Formula; Space group; Case; Theory; Remark; Result
loss of one H atom from adsorbed CH3CH2CH3 to the Hf/N-terminated HfN(100) surface, leaving CH3CH2CH2* and H*; -; -; rev-vdW-DF2; "this method missed its lab check; the program warned about an electronic state"; "barrier height from the adsorbed reactant to the transition state 1.28 eV; apparent activation barrier, referenced to the gas-phase reactant 0.88 eV"
the gas-phase dissociation Te(NMe2)(OH) → Te(OH) + NMe2; -; -; CCSD(T)//ωB97X-D3(BJ); not checked against measurements; BDE(0 K) 2.05 eV
NiSi2; Fm-3m; (221) surface, outer planes as cut: Ni/Si2/Ni/Si2 at depths of 0.0/0.5/0.9/1.4 Å; RPBE//rev-vdW-DF2; not checked against measurements; surface energy σ (at mid-range chemical potentials) 1.11 J m-2
reaction Rh(cod)(Cp)* → Rh(cyclo[CH2CH2CHCHCH2CHCHCH])(Cp)* + H* on Rh(111) precovered with 5.7 NH per nm²; -; 1.57 nm² cell, cod: 1,5-cyclooctadiene; harmonic transition-state theory on optB88-vdW//rev-vdW-DF2; "the same calculation in rev-vdW-DF2 missed its lab check on clean surfaces' barriers; may be too fast, as any rise to the separated fragments isn't counted"; "log10 k_fwd (s⁻¹) at 200 °C -0.8; log10 k_fwd (s⁻¹) at 300 °C 1.6; log10 k_fwd (s⁻¹) at 400 °C 3.4; log10 of the reactive sticking coefficient at 300 °C, neglecting site blocking by the layer -5.9"